compound; symmetry; method; remark; enthalpy of mixing ΔH_mix from the R3m end members TaS2 and NbS2 [meV atom⁻¹]
TaNb3S8; No. 160; r2SCAN+rVV10; doubtful: it includes the strain energy of another functional's geometry; -6.604